{"compound": "orthorhombic Fe5Si", "space_group": "#65", "system": "Ga substituting for Si (Ga_Si), site fraction 1/6", "method": "DFT-PBEsol", "lattice parameter a [Å]": 2.798, "b lattice parameter [Å]": 11.81, "c [Å]": 3.890, "⟨d⟩ from the doped site to its 8 NNs [Å]": 2.451, "atomic volume change ΔΩ/Ω_0 [%]": 0.724}